DFT results

With DFT (r2SCAN), we obtain for LiO12P3Zr2 [R-3c, #167] a gap slope with pressure of 14.0 meV/GPa, a theoretical gap slope with log volume of -1.05 eV, a theoretical least direct gap slope with log volume of -1.05 eV and a hydrostatic bulk modulus of 75.3 GPa. With r2SCAN+U, we obtain for CoO6OsPb [P312, #149] a gap slope with pressure of -82.5 meV/GPa, a theoretical gap slope with log volume of 6.93 eV, a log moment slope with log volume of -0.22 and a hydrostatic bulk modulus of 84.0 GPa. Calculations on GaSe2 [P1] with r2SCAN+rVV10 yield a gap slope with pressure of 63.4 meV/GPa, a theoretical gap slope with log volume of -1.46 eV, a theoretical least direct gap slope with log volume of -1.67 eV and a hydrostatic bulk modulus of 23.0 GPa. With r2SCAN+rVV10, we obtain for (H3O)F [Pnma] a gap slope with pressure of 113 meV/GPa, a theoretical gap slope with log volume of -1.81 eV, a theoretical least direct gap slope with log volume of -1.76 eV and a hydrostatic bulk modulus of 16.1 GPa.